Calculated properties

Calculations on InSb (F-43m) at a substitutional C doping level of 4.5×10²⁰ cm⁻³ (In-site dopant fraction x = 3.12%) (periodic array of neutral dopants, at the undoped r2SCAN+rVV10 lattice, site symmetry -43m) with DFT-r2SCAN (remark: not checked against measurements) yield a mean nearest-neighbour distance of carbon of 2.349 Å, a deviation of the carbon position from the ideal site of 0.00 Å and an average distance from the original host atom to its nearest neighbors before substitution of 2.824 Å.